Calculated properties

- Ti at the Σ13 symmetric tilt grain boundary of fcc Cu with boundary plane (431) and tilt axis [-111], 0.98 nm² per solute atom: RPBE (remark: the same calculation in r2SCAN missed its lab check) E_seg at the most favorable segregation site, relative to a substitutional site in bulk Cu (negative if bound) -0.49 eV